Simulation summary

HSE06 ΔSCF on r²SCAN+rVV10 geometries run on bare InP(110), C atom (in CH3; bonded to 3 H, and to In of the surface) of the adsorbed product of the step AlMe3 → AlMe2* + Me*, coverage 0.68 per nm² (remark: not checked against measurements; the product may have lower forms) finished: C 1s core-level shift (CLS) referenced to C coordinated by 3 H and Al in the free AlMe3 molecule = -1.65 eV